Simulation summary

Compound & Symmetry & Method & Remark & Reciprocal of the direction-averaged inverse hole effective mass [m_e] \\
\hline
KPbBr3 & Cmcm & EV93 & - & 0.855 \\
monoclinic AlAsO4 & P2_1 & optPBE-vdW & doubtful & 3.544 \\